Computed values

CH3OH* → CH2OH* + H* on EtCp-precovered Mo(110) (2.3 EtCp/nm²), lateral cell area: 1.75 nm² by RPBE//rev-vdW-DF2 → E_TS − E(separately adsorbed products) 0.85 eV
bilayer of GaSe-type Ga2SSe (S-Ga-Ga-Se from the bottom) on GaSe midway between AbbA BaaB and AbbA CbbC stacking, stacking listed bottom to top, anions in uppercase, layers strained to a common in-plane lattice constant by rev-vdW-DF2 (remark: not checked against measurements; sensitive to the choice of valence shells) → relative stacking energy (reference: AbbA BaaB) 12.45 meV per unit cell, van der Waals gap (distance between facing atomic planes) 3.285 Å
interstitial O near the interface of amorphous HfO2 on amorphous InGaZn4O7, 1.6 Å into the amorphous HfO2 from interface 2, bonded to 1 O at charge +2, bonded to 1 Hf + 1 In + 2 Zn at charge -2 by HSE06 (remark: one site in one model; the defect moves or rebonds away from this site; its depth differs with its charge; this method missed its lab check; includes rebonding) → optical (vertical) transition level ε_opt(-1→-2) with respect to the valence band maximum of amorphous InGaZn4O7 3.29 eV, Franck-Condon shift in the final state of the -1 → -2 charge transition 1.30 eV, 1D configuration coordinate offset ΔQ, charge states -1/-2 12.8 amu^½ Å
amorphous indium gallium zinc oxide with an atomic ratio of In:Ga:Zn = 1:4:1, O atom (neighbours Ga at 1.83 Å (which has 4 O), Zn at 1.98 Å (5 O), In at 2.12 Å (5 O); 3.23 Å from the defect) at an O vacancy holding one H (charge 0; as H on metal; the missing O was bonded to 1 In, 1 Ga and 1 Zn; nearest metals In at 1.9 Å, Ga at 1.9 Å, Zn at 2.3 Å, Ga at 3.5 Å and Ga at 3.7 Å) by LAK on r2SCAN geometries (remark: a learned potential made the glass; it may ionize in a larger cell; this form is never the stable one in HSE06) → s-projected atomic spin population (PAW sphere) 0.007 electrons, on-site p spin magnetisation within the PAW radius 0.034 electrons